Computed values

compound & space group & experiment & method & bulk modulus B$_{0}$ [GPa] \\
\hline
ordered Sn$_{0.625}$Ge$_{0.375}$ & P$\bar{4}$3m & - & PBEsol & 49 \\
Sc4GaN5 & C2/m & - & PET-MAD-S 1.6 (machine-learned potential) & 203 \\
W & - & bulk modulus = 310 GPa (bcc, 298 K) & r2SCAN+rVV10 & 335 \\
As1 Br2 Pb2 Rb1 & P$\bar{6}$m2 & - & r2SCAN & 29 \\